First-principles data

formula; space group; theory; remark; bulk modulus B_0 [GPa]
Ag7Cu2; #162; EAM (force field); -; 115
AlGa3BAs5; #44; MACE-MPA-0+D3(BJ) (machine-learned potential); -; 77
Ag3Pd5; #65; EAM (force field); -; 157
RuCo2Ni2Si10; I4/mmm; PBEsol; -; 181
MgYCu; P-62m; r2SCAN; -; 63
H3SBr; #160; PBEsol+D3; doubtful: it relaxed to a cell whose proportions differ from the given one's by over 8%; 27
Zn4AuPt3; #123; SevenNet-l3i5 (machine-learned potential); -; 162
CaCu3Si4O12; Im-3; HSE06; -; 279
Co4Ir2Fe; #38; SevenNet-0 (machine-learned potential); -; 224
AlGa5PNAs4; #8; PET-OMat-S (machine-learned potential); -; 70
Sc2FePt; P4/mmm; PBEsol; -; 145
Mo3Cr4; I4/mmm; PBEsol; -; 273